BiFeO3 (space group Pm) by hybrid DFT (HSE06) (remark: not the ground state) => heat of formation -1.40 eV atom⁻¹
YCuOSe (space group P4/nmm) by hybrid DFT (HSE06) => heat of formation -2.21 eV atom⁻¹